DFT results

r2SCAN meta-GGA run on Ni₂RuRe₃O₁₁F [Pmma, orthorhombic] finished: shear modulus = 87 GPa, elastic modulus = 228 GPa
r2SCAN meta-GGA run on Ru₅Al₆ [Immm, orthorhombic] finished: shear modulus = 94 GPa, elastic modulus = 241 GPa
r2SCAN meta-GGA run on Ba₂ZrNbO₆ [R3̄m, rhombohedral] finished: shear modulus = 38 GPa, elastic modulus = 105 GPa
r2SCAN+rVV10 run on Co₂GeSe [Pmc2₁, orthorhombic] finished: shear modulus = 64 GPa, elastic modulus = 163 GPa
r2SCAN+rVV10 run on Rb4SrCl6 [R-3c] finished: shear modulus = 9 GPa, elastic modulus = 24 GPa
r2SCAN meta-GGA run on MgHfBi₂ [P3̄m1, trigonal] finished: shear modulus = 32 GPa, elastic modulus = 80 GPa
r2SCAN meta-GGA run on Ca3GaO [Pm-3m] finished: shear modulus = 43 GPa, elastic modulus = 103 GPa
r2SCAN meta-GGA run on SrLa₁₂Sn₂TcO₂₄ [P1̄, triclinic] finished: shear modulus = 38 GPa, elastic modulus = 102 GPa
r2SCAN meta-GGA run on Sc₂BiSe [R3̄m, rhombohedral] finished: shear modulus = 45 GPa, elastic modulus = 111 GPa
r2SCAN meta-GGA run on Y₃GaN₂ [P6₃/mmc, hexagonal] finished: shear modulus = 75 GPa, elastic modulus = 183 GPa
r2SCAN meta-GGA run on Nb3Co2Au3 [P2/m] finished: shear modulus = 40 GPa, elastic modulus = 111 GPa
r2SCAN+U run on Sr₃Ca₂V₃O₁₃ [P1̄, triclinic] finished: shear modulus = 32 GPa, elastic modulus = 84 GPa
r2SCAN meta-GGA run on titanium dioxide [P3̄1m, trigonal] finished: shear modulus = 114 GPa, elastic modulus = 291 GPa [experiment: TiO2 (rutile, P42/mnm): shear modulus = 113.1 GPa, Young's modulus = 290 GPa]
r2SCAN+rVV10 run on SrPbSeS [P4/mmm, tetragonal] finished: shear modulus = 30 GPa, elastic modulus = 76 GPa
r2SCAN meta-GGA run on BaMg20B32 [P6/mmm] finished: shear modulus = 87 GPa, elastic modulus = 204 GPa
r2SCAN meta-GGA run on ScHfTi₂N₄ [P6₃mc, hexagonal] finished: shear modulus = 183 GPa, elastic modulus = 447 GPa
r2SCAN meta-GGA run on OsSi2 [C2/m] finished: shear modulus = 148 GPa, elastic modulus = 363 GPa
r2SCAN meta-GGA run on RbScHf₃N₅ [R3m, rhombohedral] finished: shear modulus = 108 GPa, elastic modulus = 267 GPa
r2SCAN meta-GGA run on BaReF₆ [R3̄m, rhombohedral] finished: shear modulus = 25 GPa, elastic modulus = 65 GPa
r2SCAN+D4 run on Au₄Bi₂Sb₃ [P6₃/mmc, hexagonal] finished: shear modulus = 18 GPa, elastic modulus = 51 GPa
r2SCAN meta-GGA run on Ti₃Al₇Si₂ [Immm, orthorhombic] finished: shear modulus = 101 GPa, elastic modulus = 237 GPa
r2SCAN+rVV10 run on Ta₄Nb₃Te₁₄ [P3, trigonal] finished: shear modulus = 21 GPa, elastic modulus = 53 GPa
r2SCAN meta-GGA run on BaTaF6 [R-3] finished: shear modulus = 23 GPa, elastic modulus = 56 GPa
r2SCAN meta-GGA run on K₂Ni(CN)₄ [P2₁/c, monoclinic] finished: shear modulus = 5 GPa, elastic modulus = 13 GPa